{"formula": "MgZr4N5", "sg": "Immm, no. 71", "xc": "DFT-HSE06", "density of states within about 0.2 eV of the Fermi level [states/eV per atom]": 0.196}
{"formula": "SnTaMoS6", "sg": "P3m1, no. 156", "xc": "DFT-HSE06", "density of states within about 0.2 eV of the Fermi level [states/eV per atom]": 0.215}
{"formula": "CdRhH6", "sg": "R-3, no. 148", "xc": "DFT-HSE06", "density of states within about 0.2 eV of the Fermi level [states/eV per atom]": 0.075}
{"formula": "KPbTa2O6", "sg": "Fm-3m, no. 225", "xc": "DFT-HSE06", "density of states within about 0.2 eV of the Fermi level [states/eV per atom]": 0.184}
{"formula": "NiPd3", "sg": "Cmmm, no. 65", "case": "cell parameters taken from PtPd3", "xc": "DFT (LDA)", "density of states within about 0.2 eV of the Fermi level [states/eV per atom]": 1.876, "mean Fermi velocity [10⁵ m/s]": 2.366, "spin polarisation near the Fermi level [%]": -57.51, "largest spin moment on one atom [μB]": 0.942}
{"formula": "ScCo2Ga", "sg": "Cmcm", "xc": "DFT-HSE06", "density of states within about 0.2 eV of the Fermi level [states/eV per atom]": 0.208, "spin polarisation near the Fermi level [%]": 53.31, "largest spin moment on one atom [μB]": 1.573}
{"formula": "HfTi4C5", "sg": "R-3m, no. 166", "xc": "DFT-r2SCAN", "density of states within about 0.2 eV of the Fermi level [states/eV per atom]": 0.129}
{"formula": "Zr2WAl2", "sg": "P4/mbm, no. 127", "case": "cell parameters taken from Zr2WSi2", "xc": "vdW-DF3-opt1", "density of states within about 0.2 eV of the Fermi level [states/eV per atom]": 0.699}
{"formula": "Cr2FeGaN", "sg": "P4/mmm, no. 123", "case": "+2.4% isotropic strain within the (001) plane", "xc": "DFT (LDA)", "density of states within about 0.2 eV of the Fermi level [states/eV per atom]": 0.919, "spin polarisation near the Fermi level [%]": -4.24, "largest spin moment on one atom [μB]": 1.007, "magnetocrystalline anisotropy (positive for an easy axis) [meV/atom]": -0.004, "magnetocrystalline anisotropy per volume (positive for an easy axis) [MJ/m³]": -0.057, "orbital moment of the most magnetic element [μB]": 0.063}
{"formula": "CrMn2Ni", "sg": "Fm-3m, no. 225", "xc": "DFT-PBEsol", "remark": "doubtful", "density of states within about 0.2 eV of the Fermi level [states/eV per atom]": 1.120, "mean Fermi velocity [10⁵ m/s]": 1.981, "spin polarisation near the Fermi level [%]": -55.52, "largest spin moment on one atom [μB]": 2.417}
{"formula": "Co3Ni2Cu2", "sg": "R3m, no. 160", "case": "under 3 GPa", "xc": "DFT-r2SCAN", "density of states within about 0.2 eV of the Fermi level [states/eV per atom]": 0.764, "spin polarisation near the Fermi level [%]": -65.42, "largest spin moment on one atom [μB]": 1.894}
{"formula": "RhAlCu2", "sg": "Pmm2, no. 25", "case": "-3% biaxial strain in (001), no Poisson relaxation", "xc": "DFT-PBEsol", "density of states within about 0.2 eV of the Fermi level [states/eV per atom]": 0.387, "energy relative to the unstrained cell [meV/atom]": 31.54, "mean in-plane stress, positive in tension [GPa]": -14.28}
{"formula": "Nb4B2GeSe", "sg": "P-6m2, no. 187", "xc": "MS-PBEl", "density of states within about 0.2 eV of the Fermi level [states/eV per atom]": 0.354}
{"formula": "In3SiN", "sg": "Cmcm, no. 63", "xc": "DFT-r2SCAN", "density of states within about 0.2 eV of the Fermi level [states/eV per atom]": 0.374}
{"formula": "HfTi3P2", "sg": "I4mm, no. 107", "xc": "MS-PBEl", "density of states within about 0.2 eV of the Fermi level [states/eV per atom]": 0.522}
{"formula": "Ti2NbS3Te3", "sg": "P3m1", "case": "on the lattice of Hf2NbS3Te3", "xc": "rev-vdW-DF2", "density of states within about 0.2 eV of the Fermi level [states/eV per atom]": 0.732}
{"formula": "W2Co3PtNi2", "sg": "Pmm2, no. 25", "case": "under uniaxial strain of +1.5% in the [001] direction", "xc": "optB88-vdW", "density of states within about 0.2 eV of the Fermi level [states/eV per atom]": 0.785}
{"formula": "Hf5FeZn4", "sg": "P4/mmm, no. 123", "xc": "mBEEF", "density of states within about 0.2 eV of the Fermi level [states/eV per atom]": 0.388, "spin polarisation near the Fermi level [%]": 10.49, "largest spin moment on one atom [μB]": 1.438}
{"formula": "Fe2PbSi", "sg": "P4/mmm", "xc": "vdW-DF2", "density of states within about 0.2 eV of the Fermi level [states/eV per atom]": 0.747, "mean Fermi velocity [10⁵ m/s]": 3.375, "spin polarisation near the Fermi level [%]": -46.92, "largest spin moment on one atom [μB]": 1.786}
{"formula": "W2Zr3N5", "sg": "P-6m2", "case": "on the lattice of W2Mo3N5", "xc": "DFT (LDA)", "density of states within about 0.2 eV of the Fermi level [states/eV per atom]": 0.224}
{"formula": "Nb2SiC", "sg": "P63/mmc, no. 194", "case": "-1% isotropic strain within the (0001) plane", "xc": "revTPSS", "density of states within about 0.2 eV of the Fermi level [states/eV per atom]": 0.352}
{"formula": "V2Rh3", "sg": "I4/mmm, no. 139", "case": "cell parameters taken from V2Pd3", "xc": "DFT-r2SCAN", "density of states within about 0.2 eV of the Fermi level [states/eV per atom]": 1.247}
{"formula": "La6Al2NO", "sg": "Fm-3m", "case": "-2% biaxial strain in the (110) plane", "xc": "DFT-r2SCAN", "remark": "doubtful", "density of states within about 0.2 eV of the Fermi level [states/eV per atom]": 0.400}
{"formula": "NbIrSi", "sg": "P-62m, no. 189", "xc": "WC", "density of states within about 0.2 eV of the Fermi level [states/eV per atom]": 0.811}
{"formula": "MoCo3B2", "sg": "P6/mmm, no. 191", "xc": "TASK", "density of states within about 0.2 eV of the Fermi level [states/eV per atom]": 0.694}
{"formula": "HfTaSnS6", "sg": "Cm", "xc": "rev-vdW-DF2", "density of states within about 0.2 eV of the Fermi level [states/eV per atom]": 0.238}
{"formula": "ZrAg6Al", "sg": "P4/mmm", "xc": "DFT (LDA)", "density of states within about 0.2 eV of the Fermi level [states/eV per atom]": 0.428}
{"formula": "Ir3GaC", "sg": "Pm-3m, no. 221", "xc": "DFT-r2SCAN", "density of states within about 0.2 eV of the Fermi level [states/eV per atom]": 0.697, "shear modulus (Hill average) [GPa]": 37.79, "Young's modulus (Hill average) [GPa]": 108.4, "elastic constant C11 [GPa]": 371.5, "elastic constant C12 [GPa]": 229.7, "elastic constant C44 [GPa]": 24.10}
{"formula": "FeRu2Rh", "sg": "I-4m2", "xc": "DFT (LDA)", "remark": "not the ground state", "density of states within about 0.2 eV of the Fermi level [states/eV per atom]": 1.259, "mean Fermi velocity [10⁵ m/s]": 4.474, "largest spin moment on one atom [μB]": 0.000}
{"formula": "TiFe2Al", "sg": "Fm-3m", "xc": "r2SCAN+SOC", "density of states within about 0.2 eV of the Fermi level [states/eV per atom]": 0.778, "largest spin moment on one atom [μB]": 0.755, "largest orbital moment on one atom, in size [μB]": 0.037}
{"formula": "LaMnIn5", "sg": "P4/mmm, no. 123", "case": "+0.5% isotropic strain within the (100) plane", "xc": "rMS-RPBEl", "density of states within about 0.2 eV of the Fermi level [states/eV per atom]": 0.543, "spin polarisation near the Fermi level [%]": -16.71, "largest spin moment on one atom [μB]": 3.389}
{"formula": "Co2NiPd", "sg": "P4/nmm, no. 129", "xc": "DFT-r2SCAN", "density of states within about 0.2 eV of the Fermi level [states/eV per atom]": 0.768, "spin polarisation near the Fermi level [%]": -63.63, "largest spin moment on one atom [μB]": 2.106, "orbital moment of the most magnetic element [μB]": 0.096}